DFT results

compound & space group & system & theory & remark & result \\
\hline
wurtzite AlN with Mg on 6.25% of the cation sites and compensating vacancies on 2.08% of the N sites & - & zero pressure, one Al$_{45}$Mg$_3$N$_{47}$ SQS & r²SCAN+rVV10 & the same calculation in HSE06 missed its lab check & computed energy band gap (counting any defect levels) 1.80 eV \\
an isolated pair of neutral B and Hg atoms & - & lowest electronic state found, relative to the separate atoms & scalar-relativistic MP2 & not checked against measurements & pair potential V(r) at r = 0.5 Å 657.9 eV; pair potential V(r) at r = 0.6 Å 380.5 eV; pair potential V(r) at r = 0.7 Å 223.9 eV; pair potential V(r) at r = 0.8 Å 133.4 eV; pair potential V(r) at r = 0.9 Å 81.40 eV; pair potential V(r) at r = 1 Å 50.83 eV \\
Si(001) with an overlayer of Si$_3$N$_4$ & - & Si atom (bonded to 1 H at 1.50 Å and 3 Si at 2.36 to 2.40 Å; bonded to the added H; 2.4 Å into the Si from the interface) at a Si vacancy with added 2 H (charge +1; spin moment 1 μB; 3.8 Å into the Si from the interface) in a stack & PBEsol ΔSCF on HSE06 geometries & atoms' shifts narrowly missed their lab check; one small model of the interface; the mean of any spin-split line; the frozen core made Si's shifts 12% too large in test molecules & silicon 2p core-electron binding energy relative to its average inside the Si with the defect absent 0.20 eV \\
Cu$_2$O(100) model of the Cu native oxide, with 5.6 bridging OH sites per nm² & - & reaction O-H* + HfCl4 → O-HfCl3* + HCl at a full inhibitor layer of aniline (bound by aniline + OH* → C6H6N* + H2O; 4.2 per nm²), less one molecule per cell,, supercell area 1.43 nm², p$_{gas}$ = 10 Pa & transition-state theory on r²SCAN+rVV10 & not checked against measurements; with estimated vibrations & Arrhenius parameter E$_a$ for the rate constant from the adsorbed state at 250 °C 0.83 eV; log10 of the pre-exponential factor for the reaction from the adsorbed state in s⁻¹ at 250 °C 13.1; log10(k/s⁻¹) from the adsorbed state at 250 °C 5.1; log10(k_−1/s⁻¹) for the reverse step at 250 °C 11.1; log10 of the probability of reaction per gas-surface collision at 250 °C 0.0 \\
Rh(CH$_2$CHCHCH$_2$)* + O* → Rh* + CH$_2$CHCHCH$_2$O* on Rh(111) & - & - & harmonic transition-state theory on r²SCAN+rVV10//rev-vdW-DF2 & the same calculation in rev-vdW-DF2 missed its lab check on barriers; the saddle is only one stage's, and another may be higher; DFT didn't follow the whole path; the slab's lower magnetic state isn't used & log10 of the site-normalized forward rate constant in s⁻¹ at unit coverages, 200 °C -5.2; log10 of the site-normalized forward rate constant in s⁻¹ at unit coverages, 300 °C -2.1; log10 of the site-normalized forward rate constant in s⁻¹ at unit coverages, 400 °C 0.0; log10(k$_{rev}$/s⁻¹) at 300 °C, per site at unit coverages 5.6 \\
I in place of one Si atom 5.6 Å below the Si-terminated ZrSi2(021) surface & - & axes c < a < b & rev-vdW-DF2 & this method missed its lab check on pure metals & substitution energy of I for Si (I referenced to gas-phase HI minus ½ H$_2$, Si to solid Si) 2.79 eV \\
electron-impact ion-pair formation from gas-phase RuCl₃(OH) giving RuCl₂(OH)⁺ and Cl⁻ & - & - & PBE0-D3(BJ)//ωB97X-D3(BJ) & not checked against measurements & thermodynamic threshold (T = 0 K) 8.07 eV \\
diffusion of the Ni vacancy along the Σ5 (210)[001] symmetric tilt grain boundary in CsCl-type NiAl & - & - & r2SCAN & not checked against measurements & [001] migration barrier 0.37 eV; [1$\bar{2}$0] migration barrier 2.04 eV; lowest-direction migration energy relative to bulk -2.42 eV; migration barrier in the easiest direction minus the bulk's, plus the segregation energy -2.46 eV \\
Si-O bond-breaking step in wet etching of SiO$_2$ (modeled by the Si(OH)F$_2$-OSi(OH)$_3$ cluster) by liquid water & - & 3 additional explicit water molecules, pure water, associative mechanism & LC-ωPBE-D3(BJ)/SMD//B3LYP-D4 & this method missed its lab check & ΔG(INT3, adduct) vs. separated reactants at 25 °C 33.7 kJ mol⁻¹; Gibbs free energy of the fourth transition state (Si-O bond cleavage) relative to the separated reactants at 25 °C 40.3 kJ mol⁻¹; Gibbs free energy change from the separated reactants to the product complex at 25 °C 13.8 kJ mol⁻¹ \\
N_O in a-InGaZnO$_4$ (cooling rate 3 K/ps) & - & per-site values, averaged & HSE06 (relaxed in HSE06) & a learned potential made the glass; not checked against measurements, and a related check on crystals missed & incorporation energy of ½N$_2$ into the O vacancy (initial charge 0, final charge -1, Fermi energy at the CBM, negative if exothermic) 0.07 eV; incorporation energy of ½N$_2$ into the O vacancy (initial charge +2, final charge -1, Fermi energy at the CBM, negative if exothermic) -0.29 eV \\
α-cristobalite SiO2(101) with 4.9 single silanols per nm² & - & C atom (in C12H15HfO; bonded to H, 2 C and Hf; one of 8 alike) of the adsorbed product of the step O-Hf(MeCp)2(OMe)* + H2O + H2O → O-Hf(MeCp)2(OH)* + MeOH + H2O (earlier: Hf(MeCp)2Me(OMe) binds at O-H and loses Me as CH4), coverage 0.61 per nm² & r²SCAN ΔSCF on r²SCAN+rVV10 geometries & its lab check passed, but had no case like this; the product may have lower forms & C 1s core ionization energy (relative to the vacuum level of the surface with no adsorbate, calibrated using one experimental peak) 290.23 eV \\
Mo & Im$\bar{3}$m, No. 229 & H hopping between interstitial positions, highest saddle point along the three-dimensional migration path, H with 5 Mo in its first coordination shell & r2SCAN & - & lower local-mode energy ħω_⊥ of hydrogen transverse to the path (frozen host) 166 meV; higher vibrational energy ħω of H perpendicular to the migration path (host atoms fixed) 250 meV \\